{"compound": "single O atom inserted into amorphous W4N", "system": "model-averaged, half filling of the ground-state site, ideal triplet O2 gas", "method": "PBEsol on rescaled r²SCAN geometries", "remark": "not checked against measurements; a site's energy may be too low, if the glass itself settled; a most stable site has a host atom moved to another place, and a lower one may have been missed; the glass itself settled at a site, which makes this unsure; a cell of the glass isn't fully settled; the search's rougher settings may have chosen the wrong site or path; a learned potential made the glass", "log₁₀ P (gas pressure P in bar) at 25 °C": -87.1, "log₁₀ P (gas pressure P in bar) at 100 °C": -67.6, "log₁₀ P (gas pressure P in bar) at 400 °C": -33.2}